DFT results

Task: estimate the PET-MAD-S 1.6 (machine-learned potential) result for trigonal MgAu<sub>2</sub>AgAl<sub>2</sub> (#164).
Answer: bulk elastic modulus 96 GPa

Task: estimate the PET-MAD-S 1.6 (machine-learned potential) result for monoclinic Ag<sub>4</sub>Zn<sub>2</sub>TiGeSe<sub>8</sub> (#5).
Answer: bulk elastic modulus 52 GPa